Within SevenNet-0 (machine-learned potential), RuIr3 (R-3m) is found to have a volume per atom of 14.4 Å³ per atom.
Within mTASK, NaRhS2 (P-3m1) (remark: doubtful) is found to have an average electron effective mass of 0.53 mₑ.
A sheet of CaTlI3 (P21/m) (4 layers) was studied in DFT-HSE06, where its average electron effective mass equals 0.76 mₑ.
Within rVV10, Sb substituting for Se (3-fold site) in Se2Cl (C2/m) (1 in 24) is found to have a substitution energy E_sub of -0.63 eV.
Within DFT-r2SCAN, the neutral V_P defect (next to 4 In) in In3GaP3As (Amm2, no. 38) (supercell size: 32 atoms) is found to have a mean outward displacement of first-shell atoms from the defect site of -0.298 Å and a greatest distance moved by any host atom of 0.408 Å.
The Sn_In defect in Np2Ni2In (P4/mbm, no. 127) (1 in every 6 substituted) was studied in DFT-HSE06 (remark: not the ground state), where its near-Fermi-level density of states (DOS, window half-width ≈ 0.4 eV) equals 0.529 states/eV per atom, its spin polarization near the Fermi level equals 14.75 %, its M_tot per cell equals 47.36 Bohr magnetons and its largest atomic spin magnetic moment equals 3.555 Bohr magnetons.
Within PET-MAD-S 1.6 (machine-learned potential), Li4CaSb2 (R-3m, no. 166) is found to have a lowest ω_opt(Γ) (< 0 if imaginary) of 67.31 1/cm.
NbW (P4/nmm, no. 129) was studied in DFT-r2SCAN, where its volume per atom equals 16.8 Å³ per atom.